DFT results

| compound | space group | case | functional | E$_C$ − E$_D$ (HSE06) [eV] | HSE06 depth of the defect's deepest level from the nearer band edge [eV] |
|---|---|---|---|---|---|
| Na$_2$PtH$_6$ | No. 225 | calcium dopant on a sodium site (Ca$_{\mathrm{Na}}$) | a hydrogen-like model (on r2SCAN's band mass) | 0.10 | 0.10 |